Computed values

As2CuFeMg (space group No. 156) / r²SCAN / formation enthalpy -0.24 eV per atom
TaVO3F4 (space group Cc) / derived from r2SCAN and from the RPA on formation and cohesion (on r2SCAN's orbitals) / absolute deviation of the functional's formation energy E_f from the RPA value 0.24 eV per atom
Li6NSb (space group No. 67) / r2SCAN+rVV10 / atomic volume 14.3 Å³ per atom
Cu3PdSbSe5 (space group No. 11) / r2SCAN+rVV10 / theoretical smallest direct gap 0.33 eV